Simulation summary

reaction MoCp2Cl2* + Al(CH3)2* → MoCp2Cl* + Al(CH3)2Cl* on Mo(110) by harmonic transition-state theory on rev-vdW-DF2 (remark: this method missed its lab check on barriers; only an estimate, as no saddle converged) => log10 of the forward rate constant in s⁻¹ (200 °C, per site at unit coverages) 0.1, log10 of the forward rate constant in s⁻¹ (300 °C, per site at unit coverages) 2.3, log10 of the forward rate constant in s⁻¹ (400 °C, per site at unit coverages) 3.8, log10 of the backward rate constant in s⁻¹ (300 °C, per site at unit coverages) -21.7
the reaction Ti(N(CH3)2)2* → Ti(CH3NCH2)(N(CH3)2)* + H* on Si-terminated C49-TiSi2(021) (axes a < c < b) by harmonic transition-state theory on rev-vdW-DF2 (remark: this method missed its lab check on barriers; the barrier may be too low, as DFT didn't follow the whole path) => log10 of the forward rate constant in s⁻¹ (200 °C) 4.2, log10 of the forward rate constant in s⁻¹ (300 °C) 5.5, log10 of the forward rate constant in s⁻¹ (400 °C) 6.4, log10 of the backward rate constant in s⁻¹ (300 °C, per site at unit coverages) 4.8
reaction Mo((CH3)3CN)2(N(CH3)2)(NH)* → Mo((CH3)3CN)2(N(CH3)2)* + NH* on Mo/N-terminated β-Mo2N(001) by harmonic transition-state theory on rev-vdW-DF2 (remark: this method missed its lab check on barriers; the program warned about an electronic state) => log10 of the forward rate constant in s⁻¹ (200 °C) 1.1, log10 of the forward rate constant in s⁻¹ (300 °C) 3.2, log10 of the forward rate constant in s⁻¹ (400 °C) 4.6, log10 of the backward rate constant in s⁻¹ (300 °C, per site at unit coverages) 3.2
Ti(CH3)2* → Ti(CH2)(CH3)* + H* on N/Ti-terminated TiN(100) by harmonic transition-state theory on rev-vdW-DF2 (remark: this method missed its lab check on barriers; the barrier may be too low, as DFT didn't follow the whole path) => log10 of the forward rate constant in s⁻¹ (200 °C) 3.4, log10 of the forward rate constant in s⁻¹ (300 °C) 5.1, log10 of the forward rate constant in s⁻¹ (400 °C) 6.4
elementary step *SiI2N(C(CH3)(NCH(CH3)2))(CH(CH3)2) → *SiIN(C(CH3)(NCH(CH3)2))(CH(CH3)2) + *I on the Co/Si termination of CoSi(100) by harmonic transition-state theory on r²SCAN+rVV10//rev-vdW-DF2 (remark: the same calculation in rev-vdW-DF2 missed its lab check on barriers; close to its periodic image, so may depend on the cell's size; no saddle, as the path falls straight to the products; the slab's lower magnetic state isn't used) => log10 of the forward rate constant in s⁻¹ (200 °C) 13.0, log10 of the forward rate constant in s⁻¹ (300 °C) 13.1, log10 of the forward rate constant in s⁻¹ (400 °C) 13.1, log10 of the backward rate constant in s⁻¹ (300 °C, per site at unit coverages) 5.9
Si3H8* → SiH3SiH2SiH2* + H* on O-precovered, Si-terminated tetragonal MoSi2(112) (12.1 O/nm²), surface cell area 1.24 nm² by harmonic transition-state theory on rev-vdW-DF2 (remark: this method missed its lab check on clean surfaces' barriers; the surface itself rearranges; the layer has a lower arrangement that the search missed; may include a further rebuilding of the surface; the saddle is mainly another motion than the bond's breaking) => log10 of the forward rate constant in s⁻¹ (200 °C) 4.1, log10 of the forward rate constant in s⁻¹ (300 °C) 5.4, log10 of the forward rate constant in s⁻¹ (400 °C) 6.4, log10 of the backward rate constant in s⁻¹ (300 °C, per site at unit coverages) 4.2
the reaction SiH2Cl2* → SiH2Cl* + Cl* on Si-terminated CoSi2(111) by harmonic transition-state theory on RPBE//rev-vdW-DF2 (remark: the reactant is unbound in this method, so this means little) => log10 of the forward rate constant in s⁻¹ (200 °C) 1.5, log10 of the forward rate constant in s⁻¹ (300 °C) 3.3, log10 of the forward rate constant in s⁻¹ (400 °C) 4.6
bond scission in HCOOH* to give HCO* and OH* on Rh(111) with a pre-existing CO adlayer of density 9.9 nm⁻², surface cell area 1.01 nm² by harmonic transition-state theory on RPBE//rev-vdW-DF2 (remark: the barrier may be too high, as the path starts above the reactants' lowest state; the reactant is unbound in this method, so this means little) => log10 of the forward rate constant in s⁻¹ (200 °C) -8.2, log10 of the forward rate constant in s⁻¹ (300 °C) -4.7, log10 of the forward rate constant in s⁻¹ (400 °C) -2.2
reaction Ru(EtCp)* + H* → Ru* + EtCpH* on Ru(10-11), EtCpH: 1-ethylcyclopentadiene by harmonic transition-state theory on rev-vdW-DF2 (remark: this method missed its lab check on barriers; the saddle is only one stage's, and another may be higher; DFT didn't follow the whole path) => log10 of the forward rate constant in s⁻¹ (200 °C, per site at unit coverages) -12.6, log10 of the forward rate constant in s⁻¹ (300 °C, per site at unit coverages) -8.4, log10 of the forward rate constant in s⁻¹ (400 °C, per site at unit coverages) -5.4, log10 of the backward rate constant in s⁻¹ (300 °C, per site at unit coverages) -2.7
reaction Cu(acac)2* → Cu(CH3C(O)CHC(CH2)O)(acac)* + H* on Al-terminated θ-CuAl2(001) precovered with 5.5 C2H5 per nm², 1.83 nm² cell, acac: acetylacetonate by harmonic transition-state theory on optB88-vdW//rev-vdW-DF2 (remark: the same calculation in rev-vdW-DF2 missed its lab check on clean surfaces' barriers; the surface itself rearranges; it may split as it lands; the layer rearranges into a higher form than its reference, and a lower one may exist; may be too fast, as any rise to the separated fragments isn't counted) => log10 of the forward rate constant in s⁻¹ (200 °C) -1.1, log10 of the forward rate constant in s⁻¹ (300 °C) 0.6, log10 of the forward rate constant in s⁻¹ (400 °C) 1.8
the reaction CH2C(C)NCHC* + O* → CHC(C)NCHC* + OH* on Ni(111) by harmonic transition-state theory on r²SCAN+rVV10//rev-vdW-DF2 (remark: the same calculation in rev-vdW-DF2 missed its lab check on barriers) => log10 of the forward rate constant in s⁻¹ (200 °C, per site at unit coverages) 0.8, log10 of the forward rate constant in s⁻¹ (300 °C, per site at unit coverages) 3.0, log10 of the forward rate constant in s⁻¹ (400 °C, per site at unit coverages) 4.5, log10 of the backward rate constant in s⁻¹ (300 °C, per site at unit coverages) 4.4
Cl–Si bond cleavage in adsorbed SiCl on W(110), leaving Cl* and Si* by harmonic transition-state theory on rev-vdW-DF2 (remark: this method missed its lab check on barriers; the saddle is mainly another motion than the bond's breaking) => log10 of the forward rate constant in s⁻¹ (200 °C) 7.9, log10 of the forward rate constant in s⁻¹ (300 °C) 8.7, log10 of the forward rate constant in s⁻¹ (400 °C) 9.2, log10 of the backward rate constant in s⁻¹ (300 °C, per site at unit coverages) 3.1